DFT (PBE) predicts that a nanosheet of MoW2S3Te3 has a mean nearest-neighbour distance of 2.530 angstrom, a thickness d from the bottommost to the topmost atom of 3.386 angstrom, an a of 5.833 angstrom, a mean Mo–neighbor distance (6 nearest neighbors) of 2.585 angstrom and a mean W–neighbor distance (6 nearest neighbors) of 2.582 angstrom.
DFT (PBEsol) gives the tetragonal Ti2NbN3 (001) surface [I4/mmm] (film thickness 12.8 Å) a mean nearest-neighbour distance of 2.074 angstrom, a height difference between the highest and lowest nuclei in the film of 10.84 angstrom and a minimum nearest-neighbour distance of 2.000 angstrom.
r2SCAN meta-GGA predicts that the (001) face of galena (lead monosulfide) (film thickness 11.8 Å) has a mean nearest-neighbour distance of 2.705 angstrom, a height difference between the highest and lowest nuclei in the film of 8.974 angstrom and a minimum nearest-neighbour distance of 2.701 angstrom.
DFT (PBE) gives the tetragonal AgCuSn (001) surface [I4/mmm] (film thickness 12.8 Å) a mean nearest-neighbour distance of 2.742 angstrom, a height difference between the highest and lowest nuclei in the film of 10.20 angstrom and a minimum nearest-neighbour distance of 2.706 angstrom.
DFT (PBE) gives the (100) surface of YPt2Si2 [P4/nmm] (6.3 Å film) a mean nearest-neighbour distance of 2.549 angstrom, a height difference between the highest and lowest nuclei in the film of 4.535 angstrom and a minimum nearest-neighbour distance of 2.394 angstrom.
DFT (PBE) gives the (100) face of orthorhombic K2S3 (dipotassium trisulfide) [Cmc21] (film thickness 3.7 Å) a mean nearest-neighbour distance of 2.474 angstrom, a height difference between the highest and lowest nuclei in the film of 3.355 angstrom and a minimum nearest-neighbour distance of 2.092 angstrom.
PBE+D3(BJ) predicts that a nanosheet of trigonal Cd2PCl [P3m1] (1 monolayer) has a mean nearest-neighbour distance of 2.549 angstrom, a thickness d from the bottommost to the topmost atom of 3.792 angstrom and an a of 4.307 angstrom.
r2SCAN+D3(BJ) predicts that a nanosheet of orthorhombic AgNO2 (silver(I) nitrite) [Imm2] (3 ML) has a mean nearest-neighbour distance of 1.478 angstrom, a thickness d from the bottommost to the topmost atom of 8.870 angstrom and an average layer-to-layer distance of 3.325 angstrom.
DFT (PBEsol) predicts that the (010) surface of MgZnO2 [Pmc21] (11.2 Å film) has a mean nearest-neighbour distance of 1.931 angstrom, a height difference between the highest and lowest nuclei in the film of 9.340 angstrom and a minimum nearest-neighbour distance of 1.888 angstrom.
DFT (PBEsol) predicts that the (100) surface of TiW2 [Fmmm] (6.3 Å film) has a mean nearest-neighbour distance of 2.599 angstrom, a height difference between the highest and lowest nuclei in the film of 4.811 angstrom and a minimum nearest-neighbour distance of 2.574 angstrom.
r2SCAN meta-GGA gives the rhombohedral lanthanum oxide fluoride (0001) surface (film thickness 6.7 Å) a mean nearest-neighbour distance of 2.429 angstrom, a height difference between the highest and lowest nuclei in the film of 4.735 angstrom and a minimum nearest-neighbour distance of 2.404 angstrom.
DFT (PBE) predicts that the tetragonal KMgAs (100) surface [P4/nmm] (film thickness 4.6 Å) has a mean nearest-neighbour distance of 2.812 angstrom, a height difference between the highest and lowest nuclei in the film of 3.577 angstrom and a minimum nearest-neighbour distance of 2.595 angstrom.
DFT (PBE) predicts that the NiAs-type manganese monoantimonide (11-20) surface (film thickness 6.1 Å) has a mean nearest-neighbour distance of 2.710 angstrom, a height difference between the highest and lowest nuclei in the film of 4.157 angstrom and a minimum nearest-neighbour distance of 2.682 angstrom.
DFT (PBEsol) gives the (100) surface of Sr2MgB2O6 [C2/m] (3.9 Å film) a mean nearest-neighbour distance of 1.649 angstrom, a height difference between the highest and lowest nuclei in the film of 3.785 angstrom and a minimum nearest-neighbour distance of 1.366 angstrom.
DFT (PBEsol) predicts that the CuPt-type In0.5Ga0.5As (11-20) surface (film thickness 4.2 Å) has a mean nearest-neighbour distance of 2.455 angstrom, a height difference between the highest and lowest nuclei in the film of 2.805 angstrom and a minimum nearest-neighbour distance of 2.399 angstrom.
DFT (PBEsol) gives the (010) face of thenardite (disodium sulfate) [Fddd] (film thickness 12.2 Å) a mean nearest-neighbour distance of 1.723 angstrom, a height difference between the highest and lowest nuclei in the film of 11.57 angstrom and a minimum nearest-neighbour distance of 1.472 angstrom.